Crystal & Space group & System & Functional & Remark & Result \\
\hline
wurtzite AlN & P63mc, hexagonal & Zr–H complex (Zr(Al)–H(i)), charge -1, spin 1/2, about Cs symmetry, nucleus: N with 3 Al at 1.84 to 1.85 Å and 1 Zr at 2.20 Å, 2.2 Å from the atom with the most spin & r²SCAN on HSE06 geometries & in a test radical the isotropic part was over 25% off the all-electron value & isotropic part of the nitrogen-14 hyperfine tensor 0.56 MHz; nitrogen-14 anisotropic hyperfine parameter (A∥ − a)/2 1.37 MHz \\
amorphous ternary oxide containing gallium and zinc in a mole ratio of 1 to 5 & - & O atom (bonded to 1 Ga and 3 Zn; 2.66 Å from the defect) at an O vacancy (charge +2; the missing O was bonded to 1 Ga and 3 Zn; nearest metals Ga at 2.0 Å, Zn at 2.1 Å, Zn at 2.6 Å, Zn at 2.7 Å and Ga at 3.2 Å) & LAK on r²SCAN geometries & such values missed their lab check; a learned potential made the glass & oxygen-17 quadrupolar coupling C_Q 2.82 MHz \\
amorphous SiO2 bearing 4.1 OH groups per square nanometer & - & C atom (in a molecule with no bond to the surface; bonded to 3 H and C; one of 2 alike) of intact adsorbed iPrOH, adsorbed at a surface density of 0.69 × 10¹⁴ per cm² & PBEsol ΔSCF on r²SCAN+rVV10 geometries & not checked against measurements; one small patch, and a learned potential made the glass; the surface is metastable, as it has a lower form & core-level C 1s binding-energy shift relative to C bonded to 3 H and C in gaseous iPrOH, a mean over 2 such atoms -0.59 eV \\
transition state of the gas-phase protolysis Ru(CH2CHCH2)2(cod) + HI → Ru(CH2CHCH2)(cod)I + CH3CHCH2 & - & singlet path, step 1 of 2; cod: 1,5-cyclooctadiene & ωB97X-D3(BJ) & - & Ru–C distance (bond broken in the reaction) 2.16 Å; MBO of the Ru–C bond that breaks in the reaction 1.67; H–I distance (bond broken in the reaction) 1.97 Å; MBO of the H–I bond that breaks in the reaction 0.55; d(Ru–I) for the bond formed by the reaction 4.08 Å; MBO of the Ru–I bond that forms in the reaction 0.09 \\
the aqueous cleavage of the Si-O bond of Si(OH)2F-OSiH3 (a cluster model of SiO2) by HF2⁻ & - & 1 further explicit water, etchant at 1 mol/L, associative path & ωB97M-V/SMD//B3LYP-D4 & this method missed its lab check; with so few waters the separated reactants lie too high, so the etchant seems too reactive & G_rel of the reactant complex (RC) at 25 °C, with the infinitely separated reactants set to zero 4.5 kJ mol⁻¹; Gibbs free energy of the first transition state (Si-F bond formation) relative to the separated reactants at 25 °C 18.0 kJ mol⁻¹; Gibbs free energy of the intermediate (adduct) relative to the separated reactants at 25 °C 4.6 kJ mol⁻¹; G_rel of transition state 2 (H transfer and Si–O bond rupture, 25 °C, zero at the isolated reactants) 31.7 kJ mol⁻¹; ΔG of the product complex vs. separated reactants (25 °C) -17.5 kJ mol⁻¹ \\
Sn-O bond breaking by H2O2(aq), without O-O scission, in SnO modeled as a Sn(OH)-OSnOH cluster & - & with 3 extra explicit water molecules and 1 M etchant, route where the new group first attaches to the metal & r²SCAN-D4/SMD//B3LYP-D4 & this method missed its lab check; includes the metal's uptake of water; the metal may hold too few waters; forms with a further bridge, which can be much lower, were left out & G_rel of the reactant complex (RC) at 25 °C, with the infinitely separated reactants set to zero -94.3 kJ mol⁻¹; Gibbs energy of the first transition state relative to the separated reactants (Sn-O forms, Sn-O breaks and H transfer, 25 °C) -76.5 kJ/mol; ΔG(INT1) at 25 °C relative to separated reactants (scissile bond intact, incoming non-water ligand coordinated to the metal) -95.7 kJ mol⁻¹; ΔG(separated reactants → Int2) at 25 °C, with the bond still intact and a new ligand other than water on the metal -85.6 kJ mol⁻¹; G_rel of the 3rd TS (Sn–O bond scission with H transfer, T = 25 °C, zero at isolated reactants) -63.6 kJ mol⁻¹; ΔG of the product complex vs. separated reactants (25 °C) -89.1 kJ mol⁻¹ \\
amorphous phase of In-Ga-Zn-O with 3:1:1 cation stoichiometry & - & In atom (bonded to 5 O; 3.71 Å from the defect) at an O vacancy holding one H (charge +1; as H on metal; the missing O was bonded to 3 In; nearest metals In at 2.0 Å, In at 2.1 Å, In at 2.3 Å, Zn at 2.8 Å and Ga at 3.3 Å) & HSE06 on r²SCAN geometries & such values missed their lab check, which had only other elements; a learned potential made the glass; includes a lasting rearrangement of the glass & ¹¹⁵In quadrupolar coupling constant C_Q 253 MHz \\
gaseous Si(CH2tBu)Cl3 & - & name: trichloro(neopentyl)silane & binary-encounter-Bethe (BEB) theory on G0W0 levels//ωB97X-D3(BJ) & not checked against measurements & Maxwellian electron-impact ionization rate coefficient at T_e = 2 eV 3.9e-16 m³/s; Maxwellian electron-impact ionization rate coefficient at T_e = 3 eV 4.1e-15 m³/s; Maxwellian electron-impact ionization rate coefficient at T_e = 5 eV 3.2e-14 m³/s; Maxwellian electron-impact ionization rate coefficient at T_e = 10 eV 1.8e-13 m³/s \\
monoclinic HfO2 & P21/c & S on O's site next to Y on Hf's site, charge +3, on the O site with 3 Hf at 2.04 to 2.14 Å, atom: O with 1 S at 1.73 Å, 2 Hf at 2.17 to 2.34 Å and 1 Y at 2.28 Å, 1.7 Å from the defect & r²SCAN & - & net Bader charge on O in the ground state -1.23 e; Bader charge difference Δq of O (defective minus pristine crystal) 0.06 e \\
a-ZrO2-coated a-Al2O3 & - & Zr atom (bonded to 6 O at 1.96 to 2.24 Å; 2.5 Å from the defect's centre; 0.7 Å into the amorphous ZrO2 from the interface) at an O vacancy (charge +2; 0.9 Å into the amorphous Al2O3 from the interface) in a stack & r²SCAN ΔSCF on HSE06 geometries & atoms' shifts narrowly missed their lab check; one small model of the interface; includes a wider rearrangement of the stack; atoms move off their sites & ΔBE(Zr 3d) vs. the interior mean of defect-free amorphous ZrO2 0.27 eV \\
individual Ta adatom at the Ru(0001) B-step with triangular microfacets & - & - & transition-state theory on RPBE with PBEsol's prefactor & the same calculation in r2SCAN+rVV10 missed its lab check on barriers & step-edge diffusion hop rate per path along the lower side of the step at 25 °C 31 s⁻¹; step-edge diffusion hop rate per path along the lower side of the step at 100 °C 4500 s⁻¹; step-edge diffusion hop rate per path along the lower side of the step at 250 °C 1.3e+06 s⁻¹; step-edge diffusion hop rate per path along the lower side of the step at 400 °C 3e+07 s⁻¹ \\
beta-Ga2O3 & - & Al–Ti complex (AlGa–TiGa), charge 0, spin 1/2, on the Ga site with 6 O at a mean 2.00 Å and the Ga site with 6 O at a mean 2.00 Å, about C1 symmetry, nucleus: Ti with 6 O at 1.96 to 2.15 Å, part of the defect and with the most spin & PBEsol on HSE06 geometries & not checked against measurements & ⁴⁷Ti quadrupolar coupling constant 17.6 MHz \\
outward O diffusion at stepped Ir(211) & - & least strongly bound atom of the O adlayer (5.5 nm⁻², 4 per cell), from its lowest-energy site within 2.15 Å below the surface to its lowest-energy adsorption site, other adatoms remaining on the surface & rev-vdW-DF2 + harmonic transition-state theory & not checked against measurements; the highest saddle may be that of a move along the surface; rough, as the saddle is mainly a motion of other atoms; the saddle leads to a state with a displaced host atom & decadic logarithm of the 200 °C rate coefficient in s⁻¹ 12.8; decadic logarithm of the 300 °C rate coefficient in s⁻¹ 12.9; decadic logarithm of the 400 °C rate coefficient in s⁻¹ 12.9 \\
wurtzite GaN & - & Fe–F complex (Fe(Ga)–F(i)), spin state with total moment 4 μB for defect charge 0 and 5 μB for defect charge -1 & DD-r²SCAN & the same atoms are lower as another defect; such values missed their lab check & PL band width W(0 K) for electron capture by the 0 state 0.50 eV \\
MgF2 & P42/mnm, tetragonal & rutile type, tensile loading in the [110] direction, transverse and shear stresses relaxed & r²SCAN & past the first instability in r2SCAN & true stress at 10% tensile strain 13.8 GPa; true stress at 12.5% tensile strain 15.0 GPa; true stress at 15% tensile strain 15.4 GPa; true stress at 17.5% tensile strain 14.9 GPa \\
amorphous In-Ga oxide (In:Ga = 1:2) & - & O atom (bonded to 3 Ga at 1.82 to 2.31 Å), defect-free, quenched sample 3 & LAK on r²SCAN geometries & such values missed their lab check; a learned potential made the glass & oxygen-17 quadrupolar coupling C_Q 4.81 MHz \\